Calculated properties

crystal & space group & system & method & vacancy-induced change in total magnetic moment [μB] \\
\hline
tetragonal BaWO$_4$ & - & neutral point defect V$_\text{W}$ & r²SCAN & 0.00 \\
orthorhombic Mg$_3$Se$_2$S & Immm, no. 71 & neutral point defect V$_\text{Mg}$ & r2SCAN+rVV10 & 0.00 \\